Crystal; Symmetry; Case; experiment; Method; Remark; Result
lacroixite (NaAlPO4F); -; -; -; HSE06; -; "calculated widest gap near the Fermi level 7.681 eV; calculated gap between filled and empty levels 7.681 eV"
B1 InN; -; -; bulk modulus 170 GPa (rocksalt); r2SCAN; -; bulk modulus 186 GPa
ScSbSe3; No. 11; sheet, 1 layer; -; HISS; -; calculated smallest direct gap 1.948 eV
FeCu8; No. 139; (100) surface plane, 7.6 Å film; -; HSE12; "not the ground state; doubtful: it includes the strain energy of another functional's geometry"; surface energy 1.5 J/m2
MgInSnBi; -; (110) film, about 7 Å thick (on the ordered crystal's own axes), with Cd for the outermost In; -; PBEsol; -; work function 4.1 eV
Rb2NiS2; No. 71; (010) surface plane, 10.7 Å film; -; PBEsol; -; surface energy 0.6 J/m2
FePdSb4; No. 14; (010) surface plane, 6.4 Å film; -; HSE06; doubtful: the cells may differ in a second way, such as a distortion that only some of them made, so their differences needn't come from the stated change; work function 4.5 eV
TiV3; No. 129; (100) surface plane, 8.9 Å film; -; r²SCAN+rVV10; -; density of states within about 0.2 eV of the Fermi level 1.216 states/eV per atom
GeBi4Te7; P-3m1; Ir substituting for Bi (site 2 of 2), 1 in 12; -; rVV10; -; substitution energy 1.1 eV
RbMgAuTe2; No. 67; -; -; OFR2; -; electron effective mass 0.36 m_e
V6MoAl; No. 200; neutral vacancy on the Mo sublattice (v_Mo), 32-atom cell, from the pure elements; -; LDA; doubtful: it includes the strain energy of another functional's geometry; formation energy 3.5 eV
BiMnSe3; No. 11; (010) surface plane, 5.5 Å film; -; HISS; doubtful: this k-mesh is coarse for a metal; work function 5.5 eV